When layered hexagonal phase of Al0.75Sc0.25N with zirconium on 6.25% of the cation sites and a compensating cation-vacancy concentration of 2.08% of those sites, constrained to stay flat (pinned to the wurtzite polymorph's (0001) surface mesh, biaxial in-plane strain of +1%, cation disorder from a single Al32Sc12Zr3N48 SQS) is calculated with r2SCAN+rVV10 (remark: not checked against measurements), the a is 3.308 Å and the lattice constant c is 4.457 Å.
When Ba on Zr's site in monoclinic ZrO2 (space group P21/c) is calculated with r2SCAN with HSE06 band edges (remark: the host's gap may be too narrow; the carriers probably lie mostly on the host's atoms), the (2+/+) thermodynamic transition level above the valence band edge is 0.96 eV and the (2+/+) thermodynamic transition level below the conduction band edge is 4.24 eV.
When gaseous IrCp(C4H6) (name: (butadiene)(cyclopentadienyl)iridium) is calculated with G0W0@ωB97X-D3(BJ)//ωB97X-D3(BJ) (remark: not checked against measurements), the ionization energy of occupied level 7, counted from the highest, degenerate levels grouped is 10.6 eV, the ionization energy of occupied level 8, counted from the highest, degenerate levels grouped is 11.3 eV, the ionization energy of occupied level 9, counted from the highest, degenerate levels grouped is 12.7 eV, the ionization energy of occupied level 10, counted from the highest, degenerate levels grouped is 12.9 eV, the ionization energy of occupied level 11, counted from the highest, degenerate levels grouped is 13.4 eV and the ionization energy of occupied level 12, counted from the highest, degenerate levels grouped is 13.9 eV.
When the O atom (of those within 4 Å) whose 1s level changes most at an O vacancy holding two H (charge 0) in amorphous In-Ga-Zn-O (In:Ga:Zn = 2:1:1) is calculated with HSE06 on r2SCAN geometries (remark: such values missed their lab check; a learned potential made the glass; some sites include a lasting rearrangement of the glass), the ¹⁷O C_Q magnitude (mean of 8 sites) is 2.78 MHz, the ¹⁷O C_Q magnitude (min of 8 sites) is 1.58 MHz, the upper end of the range of ¹⁷O C_Q magnitudes across 8 sites is 4.70 MHz and the variability (1 SD) in the magnitude of the ¹⁷O QCC (C_Q) across 8 sites is 0.99 MHz.
When aluminum replacing hafnium neighboring aluminum replacing hafnium in ordered Hf0.5Zr0.5O2 (space group Pc, No. 7) (polar orthorhombic phase, Hf and Zr in alternate (001) planes, charge -1, spin 1/2, about C1 symmetry, nucleus: Zr with 7 O at 2.05 to 2.35 Å, 3.52 Å from the atom with the most spin) is calculated with DD-PBE0 on HSE06 geometries (remark: this charge is never the stable one; the isotropic part lacks core polarization), the b(⁹¹Zr) (axial hf coupling, A∥ = a + 2b) is -0.35 MHz.
We ran DD-PBE0 on HSE06 geometries on a substitutional beryllium dopant neighboring a substitutional tin dopant in carbon (space group Fd-3m, No. 227) (charge -1, spin 1/2, about C3v symmetry, nucleus: C with 3 C at 1.50 to 1.51 Å and 1 Sn at 1.93 Å, 3.3 Å from the atom with the most spin, mean of 3 alike) and found that its isotropic ¹³C hyperfine coupling constant is 14.0 MHz, its dipolar part of the ¹³C hyperfine interaction, (A∥ − A_iso)/2 is 2.73 MHz and its atomic spin population (Voronoi partitioning) is 0.024 electrons.
When gaseous RuCl3(NH2) (name: amidotrichlororuthenium) is calculated with G0W0@ωB97X-D3(BJ)//ωB97X-D3(BJ) (remark: not checked against measurements), the ionization energy of occupied level 1, counted from the highest, degenerate levels grouped is 9.3 eV, the ionization energy of occupied level 2, counted from the highest, degenerate levels grouped is 9.8 eV, the ionization energy of occupied level 3, counted from the highest, degenerate levels grouped is 11.0 eV, the ionization energy of occupied level 4, counted from the highest, degenerate levels grouped is 11.4 eV, the ionization energy of occupied level 5, counted from the highest, degenerate levels grouped is 12.3 eV and the ionization energy of occupied level 6, counted from the highest, degenerate levels grouped is 12.3 eV.
When polar orthorhombic (Pca21) ZrO2 with N on 1.56% of the anion sites and Cl on 1.56% of the anion sites (unstrained Zr32O62NCl supercell) is calculated with r2SCAN+rVV10 (remark: not checked against measurements), the calculated electronic band gap (counting any defect levels) is 4.11 eV.
When the recoil ejection of S from the surface of initially bare Cu(111), then modified (added S: 1.5 per nm²) (kick along the outward normal to the S atom, which has 3 S-Cu bonds to the surface and is outermost, 0.66 nm² cell at 0 K) is calculated with DFT (r2SCAN) (remark: this method missed its lab check on differences between elements' cohesive energies), the energy cost of removing a neutral sulfur atom with all atomic positions fixed is 4.59 eV.
When adsorbed CoH(PF3)4 on the silicon-terminated (111) surface of CoSi2 already bearing 2.7 N(CH3)2 per square nanometer (cell cross-section 1.49 nm^2) is calculated with rev-vdW-DF2, the largest Co-P bond length inside the adsorbate is 2.08 Å, the largest F-P bond length inside the adsorbate is 1.59 Å and the internal Co-H bond length of the adsorbate is 1.52 Å.
We ran DFT (r2SCAN) on S diffusion along the Σ3 (111)[1-10] symmetric tilt grain boundary in fcc Rh (remark: this method missed its lab check) and found that its excess energy of S on a substitutional site over the most favorable S configuration there is 0.00 eV, its energy difference between the substitutional S–vacancy pair on Rh sites and the most stable state of S there is 0.92 eV and its ΔE_int for S (interstitial or interstitialcy, relative to the most stable S state there) is 0.93 eV.
We ran DFT (r2SCAN) on nitrogen replacing tellurium neighboring a tellurium vacancy in zinc blende ZnTe (charge +1, Cs symmetry, local vibrational mode: the 2nd highest of 6 found about its light atoms) (remark: the structure may be metastable in r2SCAN; further local modes may be missing) and found that its isotopic shift in harmonic frequency on replacing the defect's ¹⁴N with ¹⁵N is -16.1 1/cm.
We ran rev-vdW-DF2 on a lone iridium adatom on monolayer MoSe2 (remark: the same calculation in r2SCAN+rVV10 missed its lab check on metal adatoms) and found that its adsorption energy relative to the free atom (negative = bound) is -3.157 eV.
When an As dangling bond (backed by two Ga and one As) with added NH2 near the interface of Al2O3 on As-terminated GaAs(001) (site in GaAs, distance to interface 2 = 1.2 Å, lower (001) face with As termination, next to Al2O3) is calculated with hybrid DFT (HSE06) (remark: one site in one model; the site was built around H, so may be tight; a lower structure may be missing; the passivant also bonds to other atoms; not checked against measurements), the ΔE_pass vs. N2 and H2 molecules, Fermi level at the GaAs midgap (exothermic < 0) is -0.31 eV and the defect passivation reaction energy from NH3 evolving 1/2 H2, exothermic negative, EF at midgap of GaAs is 0.80 eV.
When carbon replacing silicon neighboring interstitial lithium in alpha-quartz silica (charge 0, spin 1/2, about C1 symmetry, nucleus: O with 1 C at 1.32 Å and 1 Si at 1.61 Å, 1.32 Å from the atom with the most spin) is calculated with r2SCAN on HSE06 geometries, the ¹⁷O quadrupolar coupling constant CQ is -10.3 MHz and the atomic spin population (Voronoi partitioning) is 0.091 electrons.
When a zero-bias junction of FE HfO2(001) (Pca2_1) with Ti-terminated TiN(111) on both sides (8 cation planes thick, rock-salt TiN strained to fit the film, abrupt single-domain model, polarization counted from cubic fluorite, with 1/2 O removed for each outermost cation at its top interface, at the bottom electrode) is calculated with r2SCAN+rVV10 (remark: this method missed its lab check; includes any change in the interface's bonding), the effective screening length λ_eff is -0.022 Å.
When a C atom (in C4H11O3P; bonded to 2 H and 2 C; C-C 1.53 Å) of reacted BuPO3H2 (bonded to the surface, from which Cl came loose) on Cl-terminated Si(100)-(2×1) (one Cl per dimer atom) (at a coverage of 0.42/nm²) is calculated with PBEsol ΔSCF on r2SCAN+rVV10 geometries (remark: its lab check passed, but had no case like this; other products may be lower), the C 1s BE (vs. E_vac of the adsorbate-free surface, one-point calibration to experiment) is 290.66 eV.
When F⁻-mediated Si–Si scission of Si(OH)3-Si(GeH3)3 (a cluster representing SiGe) in aqueous medium (associative pathway, 3 additional explicit waters, etchant concentration 1 mol/L) is calculated with r2SCAN-D4/SMD//B3LYP-D4 (remark: this method missed its lab check), the Gibbs energy ΔG of the post-reactive complex relative to the reactants at infinite separation (25 °C) is -71.6 kJ/mol.
We ran rev-vdW-DF2 on the reaction SiH4* → SiH3* + H* on Si-terminated TaSi2(10-12) precovered with 17.7 Ta per nm² (1.53 nm² cell) (remark: this method missed its lab check on clean surfaces' barriers; the layer has a lower arrangement that the search missed) and found that its transition-state energy relative to the gas-phase reactant is -2.68 eV.
When the gas-phase dissociative electron attachment e⁻ + SiF3(iPr-amd) → SiF2(iPr-amd)⁻ (rearranged) + F (iPr-amd: N,N'-diisopropylacetamidinato) is calculated with r2SCAN-D4//ωB97X-D3(BJ) (remark: not checked against measurements), the thermochemical onset at 0 K is 5.20 eV.
We ran PBEsol ΔSCF on r2SCAN+rVV10 geometries on an O atom (in C6H19N3OTa; bonded to H and Ta, and to 2 La of the surface; donating an H bond to O) of the adsorbed product of the step O-Ta(NMe2)4* + H2O → O-Ta(NMe2)3(OH)* + HNMe2 (earlier: Ta(NMe2)5 binds at O-H and loses NMe2 as HNMe2) on hydroxylated hexagonal La2O3(0001), with 10.0 OH per nm² (coverage 0.83 per nm²) (remark: its lab check passed, but had no case like this; one of several forms of this termination; the surface is metastable, as it has a lower form; the substrate's O line converged slowly; the product may have lower forms; a little less sure, as it converged slowly) and found that its O 1s BE shift from the substrate signal is 2.33 eV.
When phosphorus replacing germanium neighboring interstitial fluorine in zinc blende Si0.5Ge0.5 (an ordered alloy, charge 0, C3v symmetry, local vibrational mode: the 5th highest of 5, 2-fold degenerate, in a phonon gap) is calculated with DFT (r2SCAN), the 2nd highest kinetic energy distribution (KED) fraction among the 3 silicon atoms 2.34 Å from the defect's phosphorus is 0.03 and the 3rd largest fractional contribution to the mode kinetic energy among the 3 Si neighbors 2.34 Å away from the P of the defect is 0.03.
When an O atom (bonded to 4 In at 2.12 to 2.28 Å) in amorphous In-Ga-Zn-O (In:Ga:Zn = 4:1:1) (pristine, quenched model 7) is calculated with HSE06 on r2SCAN geometries (remark: such values missed their lab check; a learned potential made the glass), the electric quadrupole coupling constant C_Q of the O-17 nucleus is 2.14 MHz.
When gaseous Mn(OH)(acac) (name: (acetylacetonato)(hydroxo)manganese) is calculated with ωB97M-V//ωB97X-D3(BJ) (remark: not checked against measurements; spin-contaminated), the vertical electron affinity EA_v is 0.06 eV, the EA (adiabatic) is 0.39 eV and the negative-ion vertical detachment energy is 0.69 eV.